Compound; Space group; System; Functional; Remark; Initial-state Ti 2p binding-energy shift from the perfect crystal (mean over 2 atoms 3.0 Å from the defect's centre) [eV]; Initial-state Ti 2p binding-energy shift from the perfect crystal (mean over 3 atoms 3.5 Å from the defect's centre) [eV]
rutile TiO2; No. 136; Sc-for-Ti substitution, net charge -1 e; r2SCAN meta-GGA; such values missed their lab check, which had only other elements; -0.18; -0.04